First-principles data

the gas-phase ligand exchange Ni(acac)2 + AlCl3 → Ni(acac)Cl + Al(acac)Cl2, acac: acetylacetonate
functional: ωB97X-D3(BJ)
second reactant's reacting Al–Cl bond length: 2.07 angstrom
Mayer bond order of the second reactant's reacting aluminum–chlorine bond: 1.27
net atomic charge of Al in the second reactant from Hirshfeld analysis: 0.54 e